Computed values

cubic lithium zinc nitride (LiZnN) [P-43m]; r2SCAN (remark: doubtful: it includes the strain energy of another functional's geometry); energy relative to the F-43m ordering 65.79 meV atom⁻¹
trigonal tellurium, under uniaxial strain of -1% in the [1-100] direction; r2SCAN+D4; strain energy per atom 0.237 meV atom⁻¹; longitudinal stress in uniaxial tension (+) or compression (−) -0.188 GPa
Co3NiPt4 [Im-3m], on the lattice of Co3NiFe4; PBE; mean nearest-neighbour distance 2.464 angstrom; mean bond length between the Pt site and its 8 nearest neighbours 2.464 angstrom
rhombohedral Ta2CSi [R-3m]; PBEsol; lattice parameter a 3.108 angstrom; c lattice constant 19.76 angstrom; mass density 12.11 g/cc; mean nearest-neighbour distance 2.308 angstrom
ScAlNb2O8 [C222]; WC (remark: doubtful: it includes the strain energy of another functional's geometry); formation energy from the elements -3.01 eV/atom
WMoS4, sheet, +1.6% uniaxial strain along a shortest lattice vector; PBEsol; valence band maximum below the vacuum level 5.88 eV
hexagonal yttrium orthoaluminate, +4.5% equibiaxial strain in (11-20), other strain components zero; PBE; mean nearest-neighbour distance 2.000 angstrom; minimum first-shell distance around O 1.891 angstrom; longest O bond length in the first coordination shell 2.141 angstrom
cubic gold (Au) [Fm-3m]; r2SCAN; second-order elastic constant C44 26.34 GPa; Poisson's ratio (Voigt–Reuss–Hill average) 0.443; longitudinal wave velocity of the polycrystalline aggregate 3.108 km s⁻¹; polycrystalline transverse sound velocity 0.998 km s⁻¹; θ_D from elastic constants 130.2 K [measured: C44 = 42 GPa (fcc), Poisson's ratio = 0.42 (hard drawn), longitudinal speed of sound = 3.251 km/s, transverse speed of sound = 1.2 km/s (approximate), Debye temperature = 165 K (low-temperature value)]
EuCu3Al7 [R-3c]; PBE+U; maximum site-projected spin moment 6.710 μ_B
rhombohedral CdNiCr3O8 [R-3m]; PBE+U; magnetic moment 0.61 μB/atom
orthorhombic Co2NiCu [Pmm2], (001) biaxial strain, ε = -3.6%; PBEsol; theoretical electronic band gap 0.00 eV
orthorhombic WMo2Si6 [C222], under uniaxial strain of -1.5% in the [010] direction; PBEsol; theoretical electronic band gap 0.00 eV
monoclinic Ta2TiCN2 [Pm]; MACE-MPA-0 (machine-learned potential); formation energy from the elements -0.84 eV/atom
cubic Ni3NCl3 [Pm-3m]; PET-OMat-S (machine-learned potential); G_Hill 40.25 GPa; Young's modulus E in the Hill approximation 106.2 GPa; second-order elastic constant C11 166.3 GPa; second-order elastic constant C12 63.31 GPa; second-order elastic constant C44 34.13 GPa
BaSc2HfO6 [R32]; PBE (remark: doubtful); hole effective mass (harmonic mean over directions) 0.991 m_e
monoclinic AgHgAsO3 [Cc]; r2SCAN (remark: doubtful); hole effective mass (harmonic mean over directions) 2.553 m_e